{"formula": "PtGe4(001) slab", "sg": "P4/nbm", "case": "9.7 Å thick film", "xc": "rev-vdW-DF2", "specific surface energy [J m⁻²]": 0.62}
{"formula": "Cd3Mn2Te5", "sg": "Cm", "xc": "PBE0", "calculated largest spacing between adjacent energy levels near the Fermi level [eV]": 2.075, "calculated HOMO-LUMO energy gap ΔE_HL [eV]": 2.075, "maximum local spin moment [μB]": 4.533}